1. cubic double perovskite Ba2BiLuO6: a calculation of effective masses (r²SCAN on HSE06's structure, without spin-orbit coupling) mean hole mass 1.16 mₑ, density-of-states mass of the electrons 0.34 mₑ, electron mass in the lightest direction 0.35 mₑ, electron mass in the heaviest direction 0.35 mₑ, electrons' distance to the next band at their edge 2.67 eV, density-of-states mass of the holes 10.59 mₑ
2. HHfNbS4 (#156): r²SCAN+D4, averaged at 300 K mean hole mass 0.45 mₑ